DFT results

V5OsSi2 (space group P-4m2, #115); PET-OMat-S (machine-learned potential); lowest optical phonon frequency at Γ (imaginary shown as negative): 153.5 cm^-1
Ca3Cd2AsP3 (space group Cm, #8); PET-OMAD-S (machine-learned potential); lowest optical phonon frequency at Γ (imaginary shown as negative): 75.40 cm^-1
Rb2K2HgP2 (space group R-3m, #166); PBEsol; lowest optical phonon frequency at Γ (imaginary shown as negative): 43.41 cm^-1
Ti6Al2O (space group Fm-3m, #225); PBEsol; lowest optical phonon frequency at Γ (imaginary shown as negative): 170.9 cm^-1
GaAlSb2 (space group Cm, #8); MACE-MPA-0 (machine-learned potential); lowest optical phonon frequency at Γ (imaginary shown as negative): 48.14 cm^-1
GaAlTe2 (space group P-6m2, #187); LDA; lowest optical phonon frequency at Γ (imaginary shown as negative): 20.63 cm^-1
NbRu2Co (space group Pmm2, #25); SevenNet-l3i5 (machine-learned potential); lowest optical phonon frequency at Γ (imaginary shown as negative): 54.08 cm^-1
Sb2Ga2SSe5 (space group Cm, #8); PET-MAD-S 1.6+D3(BJ) (machine-learned potential); lowest optical phonon frequency at Γ (imaginary shown as negative): 23.78 cm^-1
TiPdS2 (space group P-6m2, #187); HSE06; lowest optical phonon frequency at Γ (imaginary shown as negative): 90.81 cm^-1
CrRh12Zn3 (space group P4/mmm, #123); PET-OMat-S (machine-learned potential); lowest optical phonon frequency at Γ (imaginary shown as negative): 64.10 cm^-1
KNaAl2Ge2 (space group P4mm, #99); optB86b-vdW; lowest optical phonon frequency at Γ (imaginary shown as negative): 54.01 cm^-1
Zr3InN (space group Pm-3m); PET-OMAD-S (machine-learned potential); lowest optical phonon frequency at Γ (imaginary shown as negative): 135.5 cm^-1